Formula, Symmetry, System, experiment, Theory, Remark, Electron band mass [m_e]
InTe, P-6m2, "biaxial ε∥ = -0.75%, (0001) plane", "unstrained InTe (tetragonal, I4/mcm): electron mass = 0.09 m_e", DFT-r2SCAN, -, 0.34
Pb2SSe, -, "sheet, +0.5% biaxial strain in its plane", -, vdW-DF-cx, doubtful, 0.14
Al3As2PO12, C2, +0.8% strain applied along the [001] axis, -, DFT-PBE, -, 0.65
SnGa2Cd3O8, Cm, "biaxial ε∥ = +2.4%, (001) plane", -, PBE+D3(BJ), -, 0.15
Al3YN4, Pm-3m, -, -, DFT-r2SCAN, -, 0.33
Ta2LiNaO4, P-3m1, -, -, DFT (LDA), doubtful, 0.82
Al5NP3As, Imm2, -, -, r2SCAN+D3(BJ), -, 0.35
Zr3Hf2O10, R-3m, -, -, DFT-PBEsol, -, 0.85
SnNa4S4, P-42_1c, -, -, PBEsol+D3(BJ), -, 0.31
Al2AsSb, Cm, Cm order with 50% unlike pairs, -, DFT-PBEsol, -, 0.10
Zn2CdTe3, P3m1, +2% strain applied along the [1-100] axis, -, PBEsol+D3, -, 0.06
W2AlCuO8, P2, -, -, DFT (LDA), -, 1.97
rock-salt AgBr, Fm-3m, +1% biaxial strain in the (111) plane, unstrained AgBr (Fm-3m): electron mass = 0.29 m_e (weighted average over directions), PW91, -, 0.20
Mo2W2Se7Te, Pm, -, -, DFT (LDA), -, 0.71
GaLiO2, P4/mmm, -0.8% strain applied along the [001] axis, -, PW91, -, 0.21
wurtzite BN, -, -, -, mBJ, -, 0.44
Ge3Si3N8, Pm, -, -, DFT-PBE, -, 0.36
GeSb2S4, R3m, -0.5% strain applied along the [0001] axis, -, DFT (LDA), doubtful: the gap is so narrow that the bands may be inverted, 0.15
perovskite KZnF3, Pm-3m, +1% uniaxial strain along [001], -, PBE+D3, -, 0.77
VTa3O10, Pm, -, -, WC, doubtful, 1.68
NbScO4, Cmmm, "+6.75% shear, axes [001] and [100]", -, DFT-PBEsol, -, 0.83
NaPF6, R-3, -, -, DFT-PBEsol, -, 0.67
calcite-type InBO3, R-3c, "biaxial ε∥ = -3%, (10-10) plane", -, DFT-r2SCAN, -, 0.45
RbCuTiN2, P-4m2, -, -, DFT-PBE, -, 0.44
PbGe3Si2N8, Pm, -, -, DFT-PBE, -, 0.33
zinc-blende GaP, F-43m, "biaxial ε∥ = -1%, (110) plane", "GaP (F-43m): electron mass = 0.25 m_e (n-type, cyclotron mass, B along [100], pulsed-field cyclotron resonance)", PW91, doubtful, 0.19
M'-type TaYO4, -, "biaxial ε∥ = -2.25%, (001) plane", -, DFT-PBE, -, 1.85
CdMg3O4, Cm, at 6 gigapascals, -, DFT-PBEsol, -, 0.30
Ga2AlAs3, P3m1, -, -, DFT-r2SCAN, -, 0.08
Zr2SiN4, Pm, -, -, DFT (LDA), -, 0.94
Zr2GeSiO8, I-4, -, -, DFT-PBEsol, -, 1.53
Sc3Al2N5, R-3m, -1.5% biaxial strain in the (0001) plane, -, DFT-PBE, -, 0.30